Calculated properties

## ferroelectric LiTaO3 (R3c), lead incorporated on the lithium sublattice, 1 in 8
BLYP results
remark: doubtful
net spin moment of the cell: 0.024 μB
largest spin moment on one atom: 0.005 μB

## SnZrS2Se2 (P3m1), Nb substituting for Sn, 1 in 4
SCAN results
remark: doubtful: the moment doesn't fit the electron count, so bands are partly filled on this k-mesh
net spin moment of the cell: 0.556 μB
largest spin moment on one atom: 0.324 μB

## Cr1 Na2 O4 (Cmcm), neutral sodium-site vacancy (4-fold site), 28-atom cell
DFT-r2SCAN results
remark: doubtful
net spin moment of the cell: 1 μB

## Br1 Cl2 K3 (P-6m2), neutral potassium-site vacancy (next to 3 Br and 3 Cl), 24-atom cell
PW91 results
net spin moment of the cell: 0.996 μB
largest spin moment on one atom: 0.157 μB

## ordered BeSe0.75S0.25 (P-43m), bromine incorporated on the sulfur sublattice, 1 in 4
SCAN results
remark: doubtful
net spin moment of the cell: 0.103 μB
largest spin moment on one atom: 0.005 μB

## LiPF6 (R-3), neutral Li interstitial, under +3% of biaxial strain in the (0001) plane (on the ordered crystal's own axes), 32-atom cell
PBEsol+D3 results
net spin moment of the cell: 1 μB
largest spin moment on one atom: 0.377 μB

## Al1 Ga2 In3 P6 (P3m1), lead incorporated on the gallium sublattice (site 1 of 2), 1 in 6
DFT-PBEsol results
remark: doubtful
net spin moment of the cell: 0.250 μB
largest spin moment on one atom: 0.030 μB

## 4H-SiC, nitrogen incorporated on the carbon sublattice (site 2 of 2), 1 in 16
DFT-HSE06 results
remark: doubtful
net spin moment of the cell: 0.500 μB
largest spin moment on one atom: 0.008 μB

## InGa4Sb5 (Cm), neutral H interstitial, 30-atom cell
PBE+D3(BJ) results
remark: doubtful
net spin moment of the cell: 0.387 μB
largest spin moment on one atom: 0.160 μB

## Ge2 Hf1 O8 Zr1 (I-4), gallium incorporated on the germanium sublattice (site 1 of 2), 1 in 4
rSCAN results
net spin moment of the cell: 1 μB
largest spin moment on one atom: 0.110 μB

## ordered Hf0.4Zr0.6O2 (I4/mmm), nitrogen incorporated on the oxygen sublattice (site 3 of 3), 10% N
DFT-PBEsol results
remark: doubtful: the moment doesn't fit the electron count, so bands are partly filled on this k-mesh
net spin moment of the cell: 0.714 μB
largest spin moment on one atom: 0.383 μB

## Cu2 Hf1 S4 Zn1 (I-4), neutral zinc antisite on the hafnium site, 32-atom cell
DFT (LDA) results
net spin moment of the cell: 0.003 μB
largest spin moment on one atom: 0.000 μB

## Bi2 Te3, antimony incorporated on the tellurium sublattice (6-fold site) in a sheet, 1 in 21
DFT-HSE06 results
remark: doubtful
net spin moment of the cell: 1 μB

## β-Si3N4, neutral nitrogen-site vacancy (site 1 of 2), 28-atom cell
PBE+D3(BJ) results
remark: doubtful
net spin moment of the cell: 0.500 μB
largest spin moment on one atom: 0.132 μB

## ordered AlP0.375As0.625 (Cm), neutral aluminum-site vacancy (site 5 of 8), 32-atom cell
PBE+D3(BJ) results
remark: doubtful: the moment doesn't fit the electron count, so bands are partly filled on this k-mesh
net spin moment of the cell: 1.122 μB
largest spin moment on one atom: 0.144 μB

## C4 Hf1 Sn3 (P-43m), neutral tin-site vacancy, 32-atom cell
DFT-PBE results
net spin moment of the cell: 2.028 μB
largest spin moment on one atom: 0.132 μB

## Al1 Ga1 In4 P6 (Pm), neutral aluminum antisite on the phosphorus site (next to 1 Ga and 3 In), 24-atom cell
DFT-PBEsol results
remark: doubtful
net spin moment of the cell: 0.220 μB
largest spin moment on one atom: 0.022 μB

## ordered Ge1.5Si1.5N4 (C2), aluminum incorporated on the silicon sublattice (site 1 of 2), 1 in 6
DFT-PBEsol results
net spin moment of the cell: 0.999 μB
largest spin moment on one atom: 0.066 μB

## Cr1 F3 (R-3c), neutral fluorine-site vacancy, 32-atom cell
DFT-r2SCAN results
net spin moment of the cell: 25 μB
largest spin moment on one atom: 2.673 μB

## H1 Li1 O1, neutral lithium-site vacancy in a sheet, 24-atom cell
DFT-PBE results
net spin moment of the cell: 1 μB
largest spin moment on one atom: 0.075 μB

## ordered Sc0.5In0.5N (R-3m), neutral indium-site vacancy, 28-atom cell
mBJ results
remark: doubtful
net spin moment of the cell: 3 μB

## Mo1 Se2 Te2 W1 (P-6m2), bismuth incorporated on the tellurium sublattice, under +1.2% of biaxial strain in the (0001) plane, 12.5% Bi
r²SCANh results
remark: doubtful: the k-mesh, or the interpolation on it, may be too coarse
net spin moment of the cell: 0.000 μB
largest spin moment on one atom: 0.000 μB

## ordered Al1.5Ga0.5O3 (R3), tungsten incorporated on the aluminum sublattice (site 3 of 3), 1 in 12
DFT-PBEsol results
net spin moment of the cell: 3.001 μB
largest spin moment on one atom: 2.169 μB

## WMo3O12 (Pm), P substituting for O (site 4 of 12), 4.17% P
rVV10 results
net spin moment of the cell: 1 μB
largest spin moment on one atom: 0.283 μB